Simulation summary

According to TASK, a C vacancy near the interface of SiO2 on 4H-SiC(1-100) (5.6 Å into the 4H-SiC from interface 1, at a site bonded to 4 Si) (remark: one site in one model; not converged with the cell's size; an unsure charge correction; the same calculation in HSE06 missed its lab check) has a defect level (0/-3) above E_V of 4H-SiC of 1.98 eV and a defect level (-3/-4) above E_V of 4H-SiC of 2.33 eV.

According to hybrid DFT (HSE06), interstitial hydrogen near the 4H-SiC(0001)/Al2O3 interface (4.9 Å into the amorphous Al2O3 from interface 1, the Si face, (0001), of 4H-SiC against Al2O3, bonded to 1 O at charge +1, bonded to 2 Al at charge -1) (remark: one site in one model; one charge is only metastable; this method missed its lab check) has a defect level (+1/0) above E_V of 4H-SiC of 3.68 eV, an ε(+1/0) relative to the conduction band minimum of 4H-SiC, measured downward of -0.55 eV, a (+1/0) charge transition level above the VBM of amorphous Al2O3 of 5.74 eV and a (+1/0) charge transition level below the CBM of amorphous Al2O3 of -0.31 eV.